HISS predicts that interstitial H near the a-HfO2/a-SiO2 interface (0.1 Å inside a-HfO2 from interface 1, coordinated by 1 O (q = +1) or 1 Si (q = -1)) (remark: one site in one model; a metastable level in HSE06; includes a wider rearrangement of the stack; the H stays a proton, with its electrons on the stack's own atoms; not converged with the cell's size; the same calculation in HSE06 missed its lab check) has a 0/-1 CTL referenced to the VBM of amorphous HfO2 of 2.57 eV.